HSE06 predicts that Ag₂CrSe₂F in Pmmn (non-spin-polarized) has a calculated band gap of 0.0 eV. TM predicts that Co₈Cu in I4/mmm has a net moment of 1.5 μB per atom. evGW@r2SCAN predicts that Sc₂Si₄O₁₁ in P-1 (+1.6% axial strain along [100] at fixed cross-section) has a calculated band gap of 8.3 eV. r2SCAN predicts that HfWSiGe in P21/m (on the lattice of HfTiSiGe) has a mean distance to the nearest neighbour of 2.543 Å and a mean distance from the W site to its 7 nearest neighbours of 2.653 Å. PBEsol+DMFT gives WFe3Ni4 in I4/mmm (at 4 GPa) a largest lasting moment of a d shell in the paramagnet of 2.010 μB and a largest instantaneous moment of a d shell of 2.462 μB. HSE06 gives Yb₂CN₂Cl₂ in C2/m (remark: 4f levels left out) a calculated smallest direct gap of 6.286 eV and a hole mass (harmonic mean over directions) of 1.341 m_e. RPA@r2SCAN gives Te₂Se in P6₃mc (optimized starting from the Cmc2_1 phase) an energy relative to the P63mc structure of 0.05 meV/atom. r2SCAN predicts that CaPbSn₂O₆ in Pmm2 (at 12 GPa) has a calculated band gap of 3.1 eV.